Simulation summary

Q: What does HSE06 hybrid DFT give for tetragonal ScAlSi (space group I4/mmm) (remark: doubtful: it includes the strain energy of another functional's geometry)?
A: The formation enthalpy is -0.61 eV/atom.

Task: estimate the DFT (PBEsol) result for hexagonal TaAu5 (space group P-62m).
Answer: formation enthalpy -0.06 eV/atom